Calculated properties

amorphous SiBCN with 8% H (modelled as Si28B24N54C8H10), reaction B-N + HBr → B-Br + H-N of one molecule with one B-N bond, at one 1.46 Å bond picked for a low transition state, with the attacked B bonded to 2 N and 1 C, and the leaving N to 1 B and 2 Si at angles of 109° and 114° to the bond, in the product; r²SCAN+rVV10 (remark: the glass is a bond-switching model; the molecule falls apart with no barrier; the attacked bond doesn't fully break); Bader charge on B at the site of attack: 1.99 e; AIM charge on the departing nitrogen atom: -2.05 e; Bader charge of the bromine from the molecule: -0.62 e; net atomic charge of the transferred H from Bader analysis: 0.48 e